| crystal | case | functional | remark | electron barrier change ΔΦn upon polarization switching (away from the electrode minus toward it) [eV] |
|---|---|---|---|---|
| short-circuited metal-insulator-metal stack (metal: Mo(110), insulator: wurtzite Al₀.₆₇Sc₀.₃₃N(0001)) | 8 cation planes thick, ordered alloy with zigzag chains of the rarer cation, bcc Mo strained to fit the film, abrupt single-domain model, with 1/3 N removed and 1/3 O added for each outermost cation at its top interface, at the bottom electrode | TASK on r2SCAN+rVV10 geometries | the same calculation in r2SCAN+rVV10 missed its lab check; includes any change in the interface's bonding | -0.44 |
| (111)-oriented polar orthorhombic HfO₂ (space group Pca2_1) between short-circuited (0001)-oriented ruthenium electrodes | 6 cation planes thick, hcp Ru strained to fit the film, abrupt single-domain model, polarization counted from cubic fluorite, with 1/2 N added for each outermost cation at its top interface, at the bottom electrode | LDA on r2SCAN+rVV10 geometries | the same calculation in r2SCAN+rVV10 missed its lab check; includes any change in the interface's bonding | -0.12 |